Simulation summary

Q: What does HSE06 give for oxygen vacancy near the interface of (0001)-oriented GaN with Al$_2$SiO$_5$ (1.5 Å into the amorphous Al2SiO5 from interface 2, the N face, (000-1), of GaN against Al2SiO5, at a site bonded to 2 Al + 1 Si) (remark: one site in one model; shallow levels aren't counted; the defect moves or rebonds away from this site; its rebonding leaves an atom further out short of a bond; a lower structure may be missing)?
A: The stable charge state q for E$_F$ anywhere in the GaN band gap is 2 e.